Mo1 Nb1 P3 Ta1 (R3), tellurium replacing phosphorus, 1 out of 12
functional: PBEsol
lattice parameter a: 5.705 Å
unit cell dimension c: 9.880 Å
doped-site bond distance d_avg, averaged over the 6 nearest neighbours: 2.639 Å
relative change in volume per atom: 2.959 %